{"compound": "NaLiBe2Sb2", "space_group": "P-3m1", "system": "uniaxial [11-20] strain of +3.6%, laterally clamped", "method": "AM05", "E_strain [meV atom⁻¹]": 8.175, "σ (uniaxial, tension positive) [GPa]": 3.692}
{"compound": "Sc2SeTe2", "space_group": "R-3m", "system": "applied [1-100]–[11-20] shear of +2.25%", "method": "rVV10", "E_strain [meV atom⁻¹]": 1.324, "shear stress σ_s [GPa]": 0.665}
{"compound": "KAuO2", "space_group": "Cmcm", "system": "+0.75% biaxial strain in the (001) plane", "method": "PBEsol", "E_strain [meV atom⁻¹]": 0.420, "average of the two in-plane principal stresses (tension taken as positive) [GPa]": 0.464}
{"compound": "Ag5BrI4", "space_group": "I4/mmm", "system": "biaxial ε_∥ = -1%, (110) plane", "method": "r²SCAN+D4", "E_strain [meV atom⁻¹]": 1.209, "average of the two in-plane principal stresses (tension taken as positive) [GPa]": -0.732}
{"compound": "ZrTi2Se6", "space_group": "R-3", "system": "biaxial ε_∥ = +3%, (0001) plane", "method": "r²SCAN+D3(BJ)", "E_strain [meV atom⁻¹]": 16.87, "average of the two in-plane principal stresses (tension taken as positive) [GPa]": 3.814}
{"compound": "Ag3AuTeSe", "space_group": "R3", "system": "biaxial ε_∥ = -0.8%, (0001) plane", "method": "PET-MAD-S 1.6 (machine-learned potential)", "E_strain [meV atom⁻¹]": 0.727, "average of the two in-plane principal stresses (tension taken as positive) [GPa]": -0.589}
{"compound": "Mg2Si", "space_group": "Fm-3m", "system": "biaxial ε_∥ = +3%, (110) plane", "method": "WC", "E_strain [meV atom⁻¹]": 14.28, "average of the two in-plane principal stresses (tension taken as positive) [GPa]": 3.452}
{"compound": "SiC", "space_group": "P4_2/mnm", "system": "biaxial ε_∥ = +1.6%, (001) plane", "method": "MACE-MPA-0 (machine-learned potential)", "E_strain [meV atom⁻¹]": 7.876, "average of the two in-plane principal stresses (tension taken as positive) [GPa]": 7.052}
{"compound": "Mg2Cd3Se3Te2", "space_group": "R3m", "system": "-2.4% strain applied along the [0001] axis", "method": "SevenNet-0 (machine-learned potential)", "E_strain [meV atom⁻¹]": 2.660, "σ (uniaxial, tension positive) [GPa]": -1.121}
{"compound": "4H-ZnS", "space_group": "P6_3mc", "system": "+1.2% strain applied along the [11-20] axis", "method": "r2SCAN", "E_strain [meV atom⁻¹]": 0.839, "σ (uniaxial, tension positive) [GPa]": 1.140}
{"compound": "tetragonal HfO2", "system": "under biaxial strain of +2.4% in the (100) plane, other dimensions fixed", "method": "PET-MAD-S 1.6+D3(BJ) (machine-learned potential)", "E_strain [meV atom⁻¹]": 16.48, "average of the two in-plane principal stresses (tension taken as positive) [GPa]": 9.136}
{"compound": "W2NiAl3", "space_group": "R-3m", "system": "-4.5% strain applied along the [0001] axis", "method": "EAM (force field)", "remark": "doubtful: it relaxed to a cell whose proportions differ from the given one's by over 8%", "E_strain [meV atom⁻¹]": 17.89, "σ (uniaxial, tension positive) [GPa]": -8.257}
{"compound": "tungstenite (WS2)", "space_group": "P6_3/mmc", "system": "biaxial ε_∥ = +0.75%, (0001) plane", "method": "vdW-DF", "E_strain [meV atom⁻¹]": 1.689, "average of the two in-plane principal stresses (tension taken as positive) [GPa]": 1.796}
{"compound": "CdIn4P4Se", "space_group": "R3m", "system": "applied [1-100]–[11-20] shear of +1.2%", "method": "SevenNet-0 (machine-learned potential)", "E_strain [meV atom⁻¹]": 0.334, "shear stress σ_s [GPa]": 0.328}
{"compound": "MgNbVO2F8", "space_group": "Cm", "system": "+2.4% strain applied along the [100] axis", "method": "r²SCAN+rVV10", "E_strain [meV atom⁻¹]": 1.201, "σ (uniaxial, tension positive) [GPa]": 1.095}
{"compound": "hexagonal Gd2O3", "system": "under biaxial strain of -3.6% in the (10-10) plane, other dimensions fixed", "method": "rigid-ion Morse (force field)", "E_strain [meV atom⁻¹]": 26.78, "average of the two in-plane principal stresses (tension taken as positive) [GPa]": -8.748}
{"compound": "La2O2Te", "space_group": "I4/mmm", "system": "+0.75% strain applied along the [110] axis", "method": "r2SCAN", "E_strain [meV atom⁻¹]": 0.455, "σ (uniaxial, tension positive) [GPa]": 0.948}
{"compound": "Ba2Cu2STeSe", "space_group": "Cm", "system": "biaxial ε_∥ = +2%, (001) plane", "method": "PBEsol", "E_strain [meV atom⁻¹]": 4.233, "average of the two in-plane principal stresses (tension taken as positive) [GPa]": 1.300}
{"compound": "Li2SnO3", "space_group": "Cmmm", "system": "+2.4% strain applied along the [100] axis", "method": "PBEsol", "E_strain [meV atom⁻¹]": 4.136, "σ (uniaxial, tension positive) [GPa]": 5.135}
{"compound": "Ba4Se3Te", "space_group": "I4/mmm", "system": "+1% uniaxial strain along [110]", "method": "r2SCAN", "E_strain [meV atom⁻¹]": 0.538, "σ (uniaxial, tension positive) [GPa]": 0.447}
{"compound": "Hf2SnS2Se4", "space_group": "P3m1", "system": "biaxial ε_∥ = -1.5%, (0001) plane", "method": "optB86b-vdW", "E_strain [meV atom⁻¹]": 5.207, "average of the two in-plane principal stresses (tension taken as positive) [GPa]": -2.278}
{"compound": "In2CoNiSb2", "space_group": "R3m", "system": "-1% biaxial strain in the (10-10) plane", "method": "PET-OMat-S (machine-learned potential)", "E_strain [meV atom⁻¹]": 1.756, "average of the two in-plane principal stresses (tension taken as positive) [GPa]": -1.389}
{"compound": "CoPdGe4", "space_group": "R-3m", "system": "-2% biaxial strain in the (0001) plane", "method": "HSE06", "remark": "doubtful", "E_strain [meV atom⁻¹]": 8.415}
{"compound": "PbSnSe2", "space_group": "P4/mmm", "system": "+1.6% biaxial strain in the (001) plane", "method": "r²SCAN+SOC", "E_strain [meV atom⁻¹]": 5.915, "average of the two in-plane principal stresses (tension taken as positive) [GPa]": 2.049}
{"compound": "AlGaN2", "space_group": "R3m", "system": "biaxial ε_∥ = +1.6%, (0001) plane", "method": "r2SCAN", "E_strain [meV atom⁻¹]": 8.291, "average of the two in-plane principal stresses (tension taken as positive) [GPa]": 7.413}
{"compound": "CdI2-type SiS2", "space_group": "P-3m1", "system": "-0.5% strain applied along the [11-20] axis", "method": "optB88-vdW", "E_strain [meV atom⁻¹]": 0.297, "σ (uniaxial, tension positive) [GPa]": -0.934}
{"compound": "MgCeSn", "space_group": "I4/mmm", "system": "biaxial ε_∥ = +2%, (100) plane", "method": "PET-OMat-S (machine-learned potential)", "E_strain [meV atom⁻¹]": 5.846, "average of the two in-plane principal stresses (tension taken as positive) [GPa]": 1.625}
{"compound": "Al3P2As", "space_group": "I-4m2", "system": "biaxial ε_∥ = +1%, (110) plane", "method": "PET-OMat-S (machine-learned potential)", "E_strain [meV atom⁻¹]": 1.570, "average of the two in-plane principal stresses (tension taken as positive) [GPa]": 1.155}
{"compound": "B1 CaTe", "system": "under biaxial strain of +4.5% in the (110) plane, other dimensions fixed", "method": "r2SCAN", "E_strain [meV atom⁻¹]": 35.19, "average of the two in-plane principal stresses (tension taken as positive) [GPa]": 3.537}
{"compound": "Au2BrI", "space_group": "P-42_1m", "system": "-1% strain applied along the [110] axis", "method": "PET-MAD-S 1.6+D3(BJ) (machine-learned potential)", "E_strain [meV atom⁻¹]": 0.176, "σ (uniaxial, tension positive) [GPa]": -0.197}
{"compound": "CaAuAs", "space_group": "P-6m2", "system": "+3% strain applied along the [1-100] axis", "method": "PET-MAD-S 1.6 (machine-learned potential)", "E_strain [meV atom⁻¹]": 4.940, "σ (uniaxial, tension positive) [GPa]": 2.298}
{"compound": "Ga2S2Te", "space_group": "Cc", "system": "-3% strain applied along the [100] axis", "method": "r2SCAN", "E_strain [meV atom⁻¹]": 4.180, "σ (uniaxial, tension positive) [GPa]": -1.757}